We ran DFT (PBEsol) on Ta5V3 (P4/mmm) ((001) plane strained biaxially by +1%) and found that its density of states within about 0.2 eV of the Fermi level is 1.580 states/eV per atom and its mean in-plane stress, positive in tension is 2.771 GPa.

We ran rMS-RPBEl on HgPt6Ti (P4/mmm) and found that its density of states within about 0.2 eV of the Fermi level is 0.741 states/eV per atom.

When Al6CoMoW (P2) is calculated with DFT (PBEsol), the density of states within about 0.2 eV of the Fermi level is 0.529 states/eV per atom.

When MoW (P4/nmm) is calculated with DFT (PBEsol), the density of states within about 0.2 eV of the Fermi level is 0.538 states/eV per atom and the mean Fermi velocity is 5.064 10⁵ m/s.

We ran r2SCAN-L on CrMnPt6 (P4/mmm) ((110) plane strained biaxially by -1%) and found that its density of states within about 0.2 eV of the Fermi level is 1.091 states/eV per atom, its spin polarisation near the Fermi level is 41.68 % and its largest spin moment on one atom is 3.916 μB.

When Ta8Co (I4/mmm) (-3% biaxial strain in the (001) plane, other dimensions held) is calculated with hybrid DFT (HSE06), the density of states within about 0.2 eV of the Fermi level is 0.601 states/eV per atom, the energy relative to the unstrained cell is 48.64 meV/atom and the mean in-plane stress, positive in tension is -16.43 GPa.

We ran rev-vdW-DF2 on S2TaTe2Zr (P3m1) (-3.6% uniaxial deformation along [1-100]) and found that its density of states within about 0.2 eV of the Fermi level is 0.593 states/eV per atom, its energy relative to the unstrained cell is 10.01 meV/atom and its uniaxial stress, positive in tension is -3.469 GPa.

When Rh4CuAl3 (R-3m) is calculated with DFT (PBEsol), the density of states within about 0.2 eV of the Fermi level is 0.367 states/eV per atom.

When Ge (P63/mmc) is calculated with SCAN, the density of states within about 0.2 eV of the Fermi level is 0.421 states/eV per atom and the mean Fermi velocity is 13.31 10⁵ m/s.

We ran DFT (r2SCAN) on Au3BiCuIn (P3m1) and found that its density of states within about 0.2 eV of the Fermi level is 0.370 states/eV per atom.

When CrTe6Ti3 (R-3) is calculated with AM05, the density of states within about 0.2 eV of the Fermi level is 0.714 states/eV per atom, the spin polarisation near the Fermi level is -4.86 % and the largest spin moment on one atom is 3.272 μB.

When Ni2AgIr4 (Imm2) is calculated with DFT (r2SCAN), the density of states within about 0.2 eV of the Fermi level is 1.118 states/eV per atom.

We ran PBEsol+SOC on Al2Co4NiPt (Cmmm) and found that its density of states within about 0.2 eV of the Fermi level is 1.099 states/eV per atom, its largest spin moment on one atom is 1.230 μB and its largest orbital moment on one atom, in size is 0.061 μB.

We ran DFT (PBEsol) on Mo3IrN (Pm-3m) and found that its density of states within about 0.2 eV of the Fermi level is 0.880 states/eV per atom, its shear modulus (Hill average) is 178.3 GPa, its Young's modulus (Hill average) is 452.4 GPa, its elastic constant C11 is 649.5 GPa, its elastic constant C12 is 164.3 GPa and its elastic constant C44 is 144.8 GPa.

We ran hybrid DFT (HSE06) on Ag5In4Ni (C2/m) ((001) plane strained biaxially by -1.2%) and found that its density of states within about 0.2 eV of the Fermi level is 0.344 states/eV per atom, its energy relative to the unstrained cell is 1.604 meV/atom and its mean in-plane stress, positive in tension is -1.104 GPa.

We ran DFT (PBEsol) on Co2Pd2Ni3 (C2/m) and found that its density of states within about 0.2 eV of the Fermi level is 1.058 states/eV per atom, its spin polarisation near the Fermi level is -74.78 % and its largest spin moment on one atom is 1.824 μB.

We ran LDA+SOC on CuInSb (I4mm) (on the lattice of AgInSb) and found that its density of states within about 0.2 eV of the Fermi level is 0.459 states/eV per atom.

In the lab, MgY (Pm-3m) shows a shear modulus of 26.8 GPa (Voigt average from measured stiffnesses), a C11 of 53.3 GPa and a C12 of 36.4 GPa. When B2 MgY (Pm-3m) is calculated with DFT (PBEsol), the density of states within about 0.2 eV of the Fermi level is 1.266 states/eV per atom, the mean Fermi velocity is 2.827 10⁵ m/s, the shear modulus (Hill average) is 20.88 GPa, the Young's modulus (Hill average) is 53.96 GPa, the elastic constant C11 is 53.40 GPa and the elastic constant C12 is 38.20 GPa.

When Ge4Nb3Ti3 (Amm2) is calculated with BEEF-vdW, the density of states within about 0.2 eV of the Fermi level is 0.424 states/eV per atom.

When GeNiTi (P-62m) ((10-10) plane strained biaxially by -0.8%) is calculated with DFT (LDA), the density of states within about 0.2 eV of the Fermi level is 0.671 states/eV per atom.

When RuPdAs (F-43m) is calculated with DFT (LDA), the density of states within about 0.2 eV of the Fermi level is 0.464 states/eV per atom and the mean Fermi velocity is 6.239 10⁵ m/s.

We ran DFT (PBEsol) on AgHfZr2 (P4/mmm) ((110) plane strained biaxially by +1%) and found that its density of states within about 0.2 eV of the Fermi level is 0.785 states/eV per atom, its mean Fermi velocity is 2.777 10⁵ m/s, its energy relative to the unstrained cell is 1.378 meV/atom and its mean in-plane stress, positive in tension is 1.247 GPa.

We ran DFT (r2SCAN) on Co8MoV (P4/m) (remark: doubtful) and found that its density of states within about 0.2 eV of the Fermi level is 0.702 states/eV per atom, its spin polarisation near the Fermi level is -57.32 %, its shear modulus (Hill average) is 103.6 GPa, its Young's modulus (Hill average) is 264.9 GPa, its elastic constant C11 is 297.9 GPa and its elastic constant C12 is 124.9 GPa.

We ran DFT (r2SCAN) on zinc-blende GeSn and found that its density of states within about 0.2 eV of the Fermi level is 0.015 states/eV per atom, its shear modulus (Hill average) is 36.17 GPa, its Young's modulus (Hill average) is 89.00 GPa, its elastic constant C11 is 89.32 GPa, its elastic constant C12 is 37.87 GPa and its elastic constant C44 is 45.44 GPa.

When CrMoO6Sr (Cm) is calculated with DFT (PBEsol), the density of states within about 0.2 eV of the Fermi level is 0.411 states/eV per atom, the spin polarisation near the Fermi level is 99.28 % and the largest spin moment on one atom is 1.335 μB.

We ran DFT (r2SCAN) on Cu2Sc2Sn (P4/mbm) (remark: doubtful: the k-mesh, or the interpolation on it, may be too coarse) and found that its density of states within about 0.2 eV of the Fermi level is 0.413 states/eV per atom.

When Au3GaMn (P21/m) is calculated with DFT (PBEsol), the density of states within about 0.2 eV of the Fermi level is 0.308 states/eV per atom, the spin polarisation near the Fermi level is -3.93 % and the largest spin moment on one atom is 3.885 μB.

When Ge2La2OY2 (I4/mmm) is calculated with LDA (VWN), the density of states within about 0.2 eV of the Fermi level is 0.993 states/eV per atom.

When NiPd2Si4 (C2/m) (+1.6% uniaxial deformation along [100]) is calculated with DFT (r2SCAN), the density of states within about 0.2 eV of the Fermi level is 0.324 states/eV per atom, the energy relative to the unstrained cell is 1.171 meV/atom and the uniaxial stress, positive in tension is 1.528 GPa.

We ran HSE12s+SOC on Sr2ZrPt3Sb4 (P-4m2) (-1.2% biaxial strain in the (001) plane) and found that its density of states within about 0.2 eV of the Fermi level is 0.371 states/eV per atom.

We ran TASK on H6InSb (Fm-3m) and found that its density of states within about 0.2 eV of the Fermi level is 0.106 states/eV per atom.

When HfMoSi4Ti4 (P4/m) (+2.4% uniaxial deformation along [110]) is calculated with DFT (r2SCAN), the density of states within about 0.2 eV of the Fermi level is 0.432 states/eV per atom, the energy relative to the unstrained cell is 6.820 meV/atom and the uniaxial stress, positive in tension is 6.130 GPa.